{"compound": "α-cristobalite SiO2(101) with 4.9 single silanols per nm²", "system": "band of the rock of CH3 bonded to N (the 3rd highest in wavenumber of 4 such; 2 modes per cell) at the reacting site after the step O-H* + SiMe2(NMe2)2 → O-SiMe(NMe2)2* + CH4, 1.6 nm² cell", "method": "rev-vdW-DF2", "remark": "not checked against measurements; the product may have lower forms", "out-of-plane IR intensity per cell [km/mol]": 9.1}